First-principles data

Na2ZnSi2O6 (space group Fdd2) | r2SCAN meta-GGA | upper-bound estimate of the polarization reversal barrier E_b 497 meV per atom | upper limit on the intrinsic ferroelectric switching field E_sw 113 MV/cm | energy difference ΔE (non-polar reference minus polar structure) 497 meV per atom